| Formula | Space group | Method | Remark | Result |
|---|---|---|---|---|
| Sc5Pd4Pt | P4/mmm | DFT (r2SCAN) | - | mean atomic volume 18 Å3/atom |
| SbTeSe₃ | P2₁/m | r²SCAN+rVV10 | - | real part of the dielectric constant at a wavelength of 633 nm 17; imaginary dielectric function ε_2(633 nm) 7.4 |
| UHfS4 | Imma | r²SCAN+rVV10 | - | minimum hafnium–sulfur bond distance d_min 2.55 Å; minimum uranium–sulfur bond distance d_min 2.70 Å |
| Zr₆Ga₂B | P6̄2m | DFT (r2SCAN) | metallic, and in good metals electrons carry most of the heat | B/G ratio 1.96; longitudinal wave velocity 5.36 km/s; shear wave velocity 2.96 km/s; average acoustic velocity 3.29 km/s; Debye temperature (Θ_D) 365 K; minimum lattice thermal conductivity κ_min 0.87 W/(m·K) |
| Sc₅Mg₂Ir₂Au | P4/mbm | DFT (r2SCAN) | - | ΔH_f -0.6 eV per atom |
| Sc₂Ti₂C₃ | C2/m | DFT (r2SCAN) | - | optical absorption per unit volume of a small spherical particle in water between 400 and 700 nm 15 μm²/μm³; optical absorption per unit volume of a small spherical particle in water between 700 and 1350 nm 7.2 μm²/μm³ |
| Ni3Ga | Pm-3m | DFT (r2SCAN) | - | colour parameter L* 86; a* -4; CIELAB yellow-blue coordinate b* 6; colour coordinate C* (CIELAB) 7 |
| CuGeSe3 | P21/m | r²SCAN+rVV10 | - | plasma energy 2.94 eV; rms Fermi velocity ⟨v_F²⟩^(1/2) 5.44 ×10⁵ m/s; product of electrical resistivity ρ and carrier mean free path λ 31.6 ×10⁻¹⁶ Ω m²; ω_p,min 0.33 eV; ω_p,max 4.07 eV; ρ_0λ along the best axis 16.4 ×10⁻¹⁶ Ω m² |